Computed values

Q: What does r²SCAN give for P2Pt (space group Pnnm)?
A: The enthalpy of formation is -0.75 eV/atom.

Task: estimate the r²SCAN result for BaCdS2 (space group Cmcm).
Answer: enthalpy of formation -1.60 eV/atom

Task: estimate the r2SCAN+rVV10 result for ClITl (space group I4/mmm).
Answer: enthalpy of formation -0.71 eV/atom

Task: estimate the r2SCAN+rVV10 result for ZnAs2 (space group I4122).
Answer: enthalpy of formation -0.13 eV/atom
In experiments on ZnAs2 (P21/c), the formation enthalpy is -41.8 kJ/mol (single crystal, 298.15 K).

Task: estimate the r2SCAN+rVV10 result for In4Sn (space group P-3m1).
Answer: enthalpy of formation 0.04 eV/atom

Task: estimate the r²SCAN result for CMg4N2O3 (space group R-3m).
Answer: enthalpy of formation -2.05 eV/atom

Q: What does r²SCAN give for KN3 (space group P4/mmm)?
A: The enthalpy of formation is -0.17 eV/atom.
Experimentally, KN3 (I4/mcm) has a formation enthalpy of -0.33 kcal/mol, or -0.00358 eV/atom.

Q: What does r²SCAN give for PtSbSr (space group P-6m2)?
A: The enthalpy of formation is -1.08 eV/atom.